Computed values

amorphous mixed oxide of indium, gallium and zinc in the atomic proportions 5:1:3, O atom (neighbours Zn at 1.93 Å (which has 4 O), Zn at 1.97 Å (4 O), Zn at 1.98 Å (4 O), In at 2.40 Å (5 O); 3.06 Å from the defect) at an O vacancy (charge 0; the missing O was bonded to 3 In and 1 Zn; nearest metals Zn at 1.7 Å, In at 2.0 Å, In at 2.2 Å, In at 2.8 Å and Zn at 3.0 Å) by DFT-r2SCAN (remark: such values missed their lab check; a learned potential made the glass; it may ionize in a larger cell) -> NQCC C_Q for ¹⁷O 5.34 MHz, asymmetry parameter η of the electric field gradient tensor 0.49
amorphous mixed oxide of indium, gallium and zinc in the atomic proportions 2:3:1, O atom (bonded to 2 In and 1 Ga; 3.57 Å from the defect) at an O vacancy holding one H (charge -1; as H on metal; the missing O was bonded to 3 In; nearest metals In at 1.8 Å, In at 2.3 Å, In at 2.5 Å, Zn at 2.9 Å and Ga at 3.0 Å) by HSE06 on r2SCAN geometries (remark: such values missed their lab check; a learned potential made the glass; metals trap two of the electrons, and in HSE06 such forms are almost never as stable as charge +1) -> NQCC C_Q for ¹⁷O 4.65 MHz
InAlP2 (P-4m2) doped with germanium to 3.4×10²⁰ cm⁻³ (3.12% of the indium sites), ordered alloy, periodic array of neutral dopants, at the undoped r2SCAN lattice, no spin-orbit coupling by LAK on r2SCAN geometries (remark: not checked against measurements) -> energy of the conduction valley at 0.21 of the way from Γ to Z relative to the band edge in the undoped host 0.137 eV, doping-induced change in the energy of the electron valley at 0.21 along the Γ→Z line above the conduction band edge 0.036 eV, energy of the R conduction valley above the CBM, undoped host 0.323 eV, shift on doping of the R conduction valley relative to the conduction band minimum 0.070 eV
gaseous Sb(NH2)3, name: triamidoantimony by G0W0@ωB97X-D3(BJ)//ωB97X-D3(BJ) (remark: not checked against measurements) -> negative of the energy of occupied level 8 relative to vacuum, counted from the highest, degenerate levels grouped 16.3 eV, negative of the energy of occupied level 9 relative to vacuum, counted from the highest, degenerate levels grouped 17.8 eV, negative of the energy of occupied level 10 relative to vacuum, counted from the highest, degenerate levels grouped 25.9 eV, negative of the energy of occupied level 11 relative to vacuum, counted from the highest, degenerate levels grouped 26.6 eV
amorphous In-Zn oxide (In:Zn = 1:1), O atom (bonded to 3 In and 1 Zn; 2.54 Å from the defect) at an O vacancy holding two H (charge +2; as one H on metal and a hydroxyl; the missing O was bonded to 3 In and 1 Zn; nearest metals Zn at 1.8 Å, In at 2.2 Å, In at 2.3 Å, In at 2.8 Å and In at 3.0 Å) by DFT-r2SCAN (remark: such values missed their lab check; a learned potential made the glass; the sign means little, as η is near 1) -> NQCC C_Q for ¹⁷O -1.68 MHz, asymmetry parameter η of the electric field gradient tensor 0.96
the sublimation 1/2 Hf2(C7H17N2O)2(OiPr)6(s) → HfC16H38N2O4(g) (C7H17N2O has SMILES CN(C)CC([O-])CN(C)C), molecular crystal, space group C2/c, 4 formula units per primitive cell, hypothetical packing copied from the Zr analogue, an ordered model of a disordered crystal by rev-vdW-DF2 (remark: this method missed its lab check on differences between like compounds; this functional's sublimation energies depend on the pseudopotentials) -> static sublimation energy without vibrational contributions 176.9 kJ/mol, enthalpy of sublimation at 298 K, estimated as the static sublimation energy minus 2RT 171.9 kJ/mol
an intermediate of the gas-phase ligand exchange Co(Me-amd)2 + Zn(C2H5)2 → Co(Me-amd)(C2H5) + Zn(Me-amd)(C2H5), quartet, with both the old and the new bonds; Me-amd: N,N'-dimethylacetamidinate by PBE0-D3(BJ)//ωB97X-D3(BJ) (remark: not checked against measurements) -> 298 K enthalpy referenced to the isolated reactants -72.9 kJ/mol
amorphous In-Ga-O with In:Ga = 1:5, Ga atom (bonded to 5 O; to 4 O without the defect; 3.80 Å from the defect) at an O vacancy (charge +2; the missing O was bonded to 3 Ga; nearest metals Ga at 2.1 Å, Ga at 2.3 Å, Ga at 2.7 Å, Ga at 2.7 Å and Ga at 3.8 Å) by LAK on r2SCAN geometries (remark: such values missed their lab check; a learned potential made the glass) -> ⁷¹Ga QCC (C_Q) 13.4 MHz
decomposition of surface-bound N2H4 to surface-bound NH2NH and H on Mo(110) with 1.1 coadsorbed C6H6 per nm², 1.75 nm² cell by r2SCAN+rVV10//rev-vdW-DF2 (remark: not checked against measurements) -> reaction energy for separately adsorbed reactants and products -1.50 eV
wurtzite-phase ZnO(10-10) carrying 3.0 terminal OH/nm², 3.0 bridging OH/nm² and 3.0 H2O/nm², reaction O-H* + MgCp2 → O-Mg(C5H5)* + CpH (first ligand exchange), 1.34 nm² cell by rev-vdW-DF2//r2SCAN+rVV10 (remark: not checked against measurements; other bonds change too) -> ΔE_ads before reaction (negative if bound) -1.13 eV, energy of the separated products relative to the separated reactants -0.97 eV, reaction energy excluding product desorption (separated reactants to adsorbed products) -1.54 eV, E_des (product) 0.57 eV
low-cristobalite SiO2(101) (single-silanol coverage: 4.9 nm⁻²), band of the Si-O stretch of OH bonded to Hf and Si (one mode per cell) at the reacting site before the step O-HfCl3* + H2O2 → O-HfCl2(OOH)* + HCl (earlier: HfCl4 binds at O-H and loses Cl as HCl), 1.6 nm² cell by rev-vdW-DF2 -> mean bond length ⟨r⟩ of the stretching bonds 1.688 Å
the aqueous cleavage of the Si-F bond of Si(OH)3-F by acid hydrolysis with H3O⁺, 4 further explicit waters, etchant at 1 mol/L, an alternative to the lowest path found, associative path by PBE0-D3(BJ)/SMD//B3LYP-D4 (remark: this method missed its lab check; probably too high, as the hydronium must stay beside the bond) -> largest free energy barrier at 25 °C measured from the reactants or any preceding minimum 91.3 kJ/mol
amorphous Ga-Zn-O with Ga:Zn = 1:1, Ga atom (bonded to 4 O; 3.12 Å from the defect) at an O vacancy holding one H (charge +1; as H on metal; the missing O was bonded to 1 Ga and 3 Zn; nearest metals Zn at 2.0 Å, Zn at 2.0 Å, Ga at 2.1 Å, Zn at 2.1 Å and Ga at 3.2 Å) by LAK on r2SCAN geometries (remark: such values missed their lab check; a learned potential made the glass) -> ⁷¹Ga QCC (C_Q) 19.1 MHz
gaseous AsH2(tBu), name: (tert-butyl)arsine by binary-encounter-Bethe (BEB) theory on G0W0 levels//ωB97X-D3(BJ) (remark: not checked against measurements) -> total ionisation cross section σ_ion for 70 eV electrons 16.8 Å², total ionisation cross section σ_ion for 100 eV electrons 16.0 Å², total ionisation cross section σ_ion for 200 eV electrons 12.3 Å², total ionisation cross section σ_ion for 500 eV electrons 7.00 Å², total ionisation cross section σ_ion for 1000 eV electrons 4.20 Å²
gas-phase insertion pathway from SiH2Cl2 + GeH2 to GeH2ClSiH2Cl by r2SCAN-D4//ωB97X-D3(BJ) -> molar reaction enthalpy ΔrH at T = 298 K -161.7 kJ/mol
Mo(110)/m-HfO2(010)/Mo(110) stack with 5.6 extra O atoms per nm², Hf atom (bonded to 1 N at 2.03 Å and 5 O at 2.11 to 2.21 Å; bonded to the added N; 3.2 Å into the monoclinic HfO2(010) from the electrode's outer plane) at N on O's site (4.5 Å into the monoclinic HfO2(010) from the electrode's outer plane) in a stack by r2SCAN ΔSCF (remark: atoms' shifts narrowly missed their lab check; one small model of the interface; the shift's zero is unsure by a few tenths of an eV; the frozen core made Hf's shifts 21% too large in test molecules) -> binding-energy shift of the Hf 4f photoelectron line from its mean position in defect-free m-HfO2(010) at 3–5.5 Å from the metal -0.77 eV